compound	symmetry	functional	formation energy [eV per atom]
Mo2Co2BeSi	Cmcm	DFT (r2SCAN)	-0.3
Hf15IO32	P1, no. 1	DFT (r2SCAN)	-3.5
MgZnTa4O12	Cmmm	hybrid DFT (HSE06)	-2.8
manganese bismuth selenide	C2/m, no. 12	r2SCAN+rVV10	-0.6
LaNi2H6	P6/mmm, no. 191	DFT (r2SCAN)	-0.5
NaRuO3	R-3, no. 148	DFT (r2SCAN)	-1.4
Be11PdSe12	P321	DFT (r2SCAN)	-0.5
Ga4Al5Sb9	C2	r2SCAN+rVV10	-0.2
RbAgZrTeS2	P21/m, no. 11	DFT (r2SCAN)	-1.3
ZnMo2O4	Pmma	r2SCAN+U	-1.7
RbKNaGaCl6	P21, no. 4	DFT (r2SCAN)	-1.8
Li7Ga9S16	P1, no. 1	r2SCAN+rVV10	-1.1
Ba3Pt2Te	P63/mmc	r2SCAN+rVV10	-1.1
MgZr12CdC6Te4	P-6, no. 174	DFT (r2SCAN)	-0.9
antiperovskite Nd3SnN	Pm-3m	DFT (r2SCAN)	-1.1
Y7Co6Al5	C2/m, no. 12	DFT (r2SCAN)	-0.3